Computed values

PbSnAs2 (space group R3m), at 2 GPa by LDA => V/N 30.7 Å3/atom
monoclinic Cu<sub>2</sub>InAlO<sub>4</sub> (space group C2/m, No. 12), uniaxial [010] strain of -0.8% by LDA => V/N 11.4 Å3/atom